With PBE, we obtain for In₆P₄SbAs (space group Cm, #8) (remark: doubtful: it includes the strain energy of another functional's geometry) a mixing energy relative to In₃P₂As and In₃P₂Sb in the Imm2 structure of 3.443 meV per atom.